Computed values

| Formula | System | Method | Remark | Arrhenius activation energy of desorption of the gaseous product (250 °C) [eV] | Log10 of the rate constant of desorption of the gaseous product in s⁻¹ (250 °C) |
|---|---|---|---|---|---|
| OH-terminated amorphous HfO2 (6.7 OH nm⁻²) | reaction Mo(PhEt)2 → Mo(PhEt)* + PhEt (Mo(PhEt)2 = bis(ethylbenzene)molybdenum), 1.19 nm² cell, gas at 10 Pa | transition-state theory on optB88-vdW//r²SCAN+rVV10 | not checked against measurements; one patch of a glass that a learned potential made; with estimated vibrations | 0.72 | 8.1 |